Crystal; Symmetry; System; Functional; Remark; Result
BaSn2Bi; R-3m; Va_Bi× center; r2SCAN+rVV10; -; change in total cell magnetization due to one vacancy 0.00 μ_B
Na2TiN2; Ibam; -; DFT-r2SCAN; -; total magnetic moment per atom 0.00 μ_B/atom
delafossite CuGaO2; R-3m; -; DFT-HSE06; -; E_f -1.43 eV per atom
Bi3AsTe3; P21/m; -; r2SCAN with spin-orbit coupling; -; E_inv (r2SCAN, negative for inverted bands) 0.26 eV
Sc2ZrN3; I4/mmm; -; DFT-r2SCAN; -; "shear modulus of elasticity 177 GPa; elastic modulus 423 GPa"
Bi2MgO6; P-31m; -; r2SCAN+rVV10; -; "calculated ΔE (lowest direct gap − fundamental gap, free-standing 1L) 0.19 eV; IP of the freestanding monolayer 8.67 eV; vacuum level offset ΔE_vac between the two sides of an isolated layer 0.00 eV; calculated band gap increase from bulk to freestanding monolayer 0.78 eV; 2D magnetization M2D of a freestanding layer 0 μB per nm²"
Sr2CuPaO6; P21/c; (011) surface; DFT-r2SCAN; -; surface energy σ 1.11 J/m^2
Cs3SbO (100) surface; P-4m2; -; DFT-r2SCAN; perhaps lowered by a distortion; surface energy σ 0.21 J/m^2
Hf3N4 (11-20) surface; P63/m; -; DFT-r2SCAN; may be polar; surface energy σ 2.21 J/m^2
AgAlSnSe4; Imma; -; DFT-HSE06; -; total magnetic moment per atom 0.00 μ_B/atom
Tb(SH)3; P63/m; -; DFT-HSE06; 4f levels left out; "calculated Eg (direct) 3.16 eV; calculated electronic band gap Eg with SOC included 3.14 eV"
La4O5Te; I-4; -; DFT-r2SCAN; -; bulk modulus K 102 GPa
Cu2Mg7Zn19Te27; Imm2; -; DD-r2SCANH with spin-orbit coupling; -; calculated VBM–CBM gap 2.08 eV
Be2ReO(OH)N2; Pmn21; -; r2SCAN+rVV10; -; total magnetic moment per atom 0.00 μ_B/atom
Zr3Ni5Pd4; P-3m1; -; DFT-r2SCAN; -; calculated VBM–CBM gap 0.00 eV
YZrBi; I4/mmm; -; r2SCAN+rVV10; -; "largest atom-resolved magnetic moment 0.34 μ_B; volume magnetization μ0M 0.00 T; absolute DOS spin polarization at EF 0.00 %; energy change from FM to the most stable non-FM ordering -7 meV per magnetic atom"
WBS4; P21; -; r2SCAN+rVV10; -; volume per atom 19.5 A^3/atom
In2SeS2; R3m; -; r2SCAN+rVV10; -; "shear modulus of elasticity 17 GPa; elastic modulus 45 GPa"
A15 Nb3Te; -; -; DFT-r2SCAN; -; total magnetic moment per atom 0.00 μ_B/atom
Pd5AgAu3In; P4/nmm; -; DFT-r2SCAN; -; "shear modulus of elasticity 36 GPa; elastic modulus 100 GPa"
MgFe3Ge2O8; R-3m; -; r2SCAN+U; -; "largest atom-resolved magnetic moment 3.48 μ_B; volume magnetization μ0M 0.00 T; energy change from FM to the most stable non-FM ordering -12 meV per magnetic atom"
Ni2Cu5Sn6Sb2; P-3m1; -; DFT-r2SCAN; -; total magnetic moment per atom 0.00 μ_B/atom
Li2MgGe; F-43m; -; DFT-r2SCAN; -; total magnetic moment per atom 0.00 μ_B/atom
GaAlSe3 (001) surface; I41/amd; -; r2SCAN+rVV10; -; surface energy σ 0.14 J/m^2